DFT results

[r2SCAN+rVV10] C₁₆H₁₆Cl₂N₄ (No. 2): mean Bader basin volume (C) = 9.3 Å³, mean Bader basin volume (H) = 6.7 Å³, mean Bader basin volume (N) = 14.4 Å³, mean Bader basin volume (Cl) = 30.5 Å³